Simulation summary

At the WC level, Cd$_{2}$HgTe$_{4}$Zn [Cm] shows an E$_{form}$ of -0.25 eV atom⁻¹.